Ag₉Au₃Sn₄ in P3m1, Pd_Ag (site 4 of 9), with 2.78% palladium by DFT (PBEsol) (remark: doubtful) -> N(E) within ~0.4 eV of E_F 0.352 states/eV per atom
Mg4Pt5Al in P4/mmm, neutral Mg-on-Al antisite, 40-atom cell by HSE06 hybrid DFT -> N(E) within ~0.4 eV of E_F 0.199 states/eV per atom
USb2 in P4/nmm, P substituting for Sb (5-fold site), 1 in 16 by DFT-LDA -> N(E) within ~0.4 eV of E_F 2.210 states/eV per atom, DOS spin polarization near E_F -0.17 %, net magnetic moment of the simulation cell (spin only) 0.106 Bohr magnetons, maximum local spin moment 1.768 Bohr magnetons
MoTa₂W₉ in I4/mmm, V_W[0] (site 1 of 4), periodic cell with 24 atoms by r2SCAN meta-GGA -> N(E) within ~0.4 eV of E_F 0.504 states/eV per atom